[PBE] Cs4SnS4 [P-43m] (remark: doubtful): harmonic average of the effective mass of holes over crystal directions = 2.555 mₑ
[r2SCAN] BeZn2SSe2 [P3m1]: harmonic average of the effective mass of holes over crystal directions = 0.359 mₑ
[r2SCAN] Ca2BiTaO6 [#87], at p = 8 GPa: harmonic average of the effective mass of holes over crystal directions = 0.451 mₑ
[r2SCAN] Pb2ZrSnO6 [#38]: harmonic average of the effective mass of holes over crystal directions = 0.676 mₑ
[LDA+U] ferroelectric LiNbO3 [R3c]: harmonic average of the effective mass of holes over crystal directions = 1.833 mₑ
[PBEsol] La2YLuO6 [#156], -1.5% (0001) biaxial strain (remark: doubtful): harmonic average of the effective mass of holes over crystal directions = 1.103 mₑ
[PBE] NaCrMn3O8 [#2] (remark: doubtful: the gap is so narrow that the bands may be inverted): harmonic average of the effective mass of holes over crystal directions = 1.851 mₑ
[PBE] Ge2InSbTe5 [#8], under biaxial strain of +4.5% in the (100) plane, other dimensions fixed (remark: doubtful: the gap is so narrow that the bands may be inverted): harmonic average of the effective mass of holes over crystal directions = 0.417 mₑ
[r2SCAN] HfTi3N4Cl4 [#35]: harmonic average of the effective mass of holes over crystal directions = 0.396 mₑ
[PBEsol] Be3CdS3Se [#160], at the lattice parameters of Be3ZnS3Se: harmonic average of the effective mass of holes over crystal directions = 0.493 mₑ
[r2SCAN] SnPI [#8]: harmonic average of the effective mass of holes over crystal directions = 0.639 mₑ
[r2SCAN+D3(BJ)] Ga5Al3Se8 [#156], -1% (0001) biaxial strain: harmonic average of the effective mass of holes over crystal directions = 0.445 mₑ, elastic strain energy = 1.978 meV per atom, average in-plane stress (tensile positive) = -1.308 GPa
[vdW-DF-C09] Sr2SnZrO6 [#38], at p = 2 GPa: harmonic average of the effective mass of holes over crystal directions = 1.335 mₑ
[PBE] half-Heusler TaFeSb, +3% axial strain in the [110] direction (remark: doubtful): harmonic average of the effective mass of holes over crystal directions = 0.954 mₑ
[PBE] cubic double perovskite Sr2NiMoO6, at p = 4.5 GPa (remark: doubtful): harmonic average of the effective mass of holes over crystal directions = 0.679 mₑ
[LDA] ScInAlN3 [#156] (remark: doubtful): harmonic average of the effective mass of holes over crystal directions = 0.702 mₑ
[PBE] MgIn2S4 [Fd-3m] (remark: doubtful): harmonic average of the effective mass of holes over crystal directions = 0.762 mₑ
[PBE+D3(BJ)] MgCdZn2O4 [#156], +1.5% (0001) biaxial strain: harmonic average of the effective mass of holes over crystal directions = 0.602 mₑ
[PBEsol] SrAl2ZrO6 [#123]: harmonic average of the effective mass of holes over crystal directions = 0.780 mₑ
[PBE] Sc4AlN5 [#166] (remark: doubtful: the gap is so narrow that the bands may be inverted): harmonic average of the effective mass of holes over crystal directions = 0.401 mₑ
[PBE] Cd2ZnSeTe2 [#44]: harmonic average of the effective mass of holes over crystal directions = 0.133 mₑ
[PBEsol] CdHgZn3S5 [#160], +1.6% (0001) biaxial strain: harmonic average of the effective mass of holes over crystal directions = 0.321 mₑ, elastic strain energy = 3.676 meV per atom, average in-plane stress (tensile positive) = 1.805 GPa
[r2SCAN] Li2TaNbO6 [#148]: harmonic average of the effective mass of holes over crystal directions = 1.863 mₑ
[LDA] Al2AsSb [R3m]: harmonic average of the effective mass of holes over crystal directions = 0.200 mₑ
[RPBE+D3] InGa7Se8 [#156]: harmonic average of the effective mass of holes over crystal directions = 0.278 mₑ
[GLLB-SC] Ga4Al2P3Sb3 [#115], -2.4% axial strain in the [110] direction: harmonic average of the effective mass of holes over crystal directions = 0.144 mₑ
[TPSS] SnPbSSe [Pm], -1.5% uniaxial strain along [010] (remark: doubtful: the k-points may have missed a band edge, or a crossing of bands): harmonic average of the effective mass of holes over crystal directions = 0.499 mₑ
[PBEsol+D3(BJ)] Al3InN4 [Pm-3m], at 9 GPa (remark: doubtful): harmonic average of the effective mass of holes over crystal directions = 0.388 mₑ
[PBEsol] GeSiN2O [#9], -2% axial strain in the [010] direction (remark: doubtful): harmonic average of the effective mass of holes over crystal directions = 1.830 mₑ
[rev-vdW-DF2] WSeTe [#186]: harmonic average of the effective mass of holes over crystal directions = 1.033 mₑ
[PW91] Lu4Ti3O12 [#148]: harmonic average of the effective mass of holes over crystal directions = 0.936 mₑ
[r2SCAN] HfZr2GeO8 [P-4m2]: harmonic average of the effective mass of holes over crystal directions = 1.376 mₑ